Crystal	Space group	Case	Functional	Remark	Result
monoclinic In<sub>2</sub>Ag<sub>3</sub>Au<sub>4</sub>(100) surface	C2/m, monoclinic	thickness t = 8.8 Å	DFT (LDA)	doubtful: it includes the strain energy of another functional's geometry	surface energy 1.1 J/m2
tetragonal ZnHfMg(100) surface	P4/nmm, tetragonal	thickness t = 8.0 Å	hybrid DFT (HSE06)	-	calculated band gap 0.0 eV
CsRbHgF6	P3m1	neutral hydrogen interstitial, 27-atom simulation cell, with respect to the elemental phases	DFT (LDA)	doubtful: it includes the strain energy of another functional's geometry	defect formation energy -3.8 eV
beta-PtO<sub>2</sub>(100) surface	Pnnm, orthorhombic	thickness t = 6.7 Å	DFT (LDA)	doubtful: it includes the strain energy of another functional's geometry	surface energy 2.2 J/m2
TaGe2	Fmmm	-	DFT (r2SCAN)	-	density of states within about 0.4 eV of the Fermi level 0.262 states/eV per atom
tetragonal Rh<sub>2</sub>CaGe<sub>2</sub>	I4/mmm, tetragonal	-	DFT (LDA)	-	density of states within about 0.4 eV of the Fermi level 0.366 states/eV per atom
tetragonal MgSr<sub>4</sub>Ba<sub>5</sub>(110) surface	P4/mmm, tetragonal	thickness t = 9.2 Å	HISS	-	calculated band gap 0.0 eV
tetragonal GaInCo<sub>4</sub>Fe<sub>2</sub>	P4/mmm, tetragonal	-	DFT (LDA)	-	net moment 1.2 μB/atom